First-principles data

With r2SCAN + T-matrix and Boltzmann transport, we obtain for a La atom occupying a C lattice site in 4H-carborundum (4H polytype, off-center La on the hexagonal C site, charge state -1, free-carrier scattering neglected, defect concentration 1×10²⁰ cm⁻³, directionally averaged) (remark: this method missed its lab check on dopants that give free carriers) a lattice thermal conductivity κ_L at 300 K in the mass-only approximation for defect scattering of 148 W/mK.